First-principles data

Within B3LYP, Zn3Sb6Se2S (Cm) (remark: doubtful: it includes the strain energy of another functional's geometry) is found to have an energy of mixing from ZnSb2Se and ZnSb2S in the R3m structure of -0.957 meV/atom.